First-principles data

## HCOO* → CO₂* + H* on Mo(110)
rev-vdW-DF2 results
remark: not checked against measurements
energy of reaction with all species adsorbed separately: -0.12 eV

## clean Ru(0001), reaction [C3H7O]* + HfCl4 → Cl* + [C3H7O]HfCl3* at a full inhibitor layer of isopropanol (bound by iPrOH → C3H7O* + ½ H2; 3.8 per nm²), less one molecule per cell,, 1.57 nm² cell
rev-vdW-DF2//r2SCAN+rVV10 results
remark: not checked against measurements; the separated products may be too high
reaction energy including product desorption, relative to the separated reactants: -0.46 eV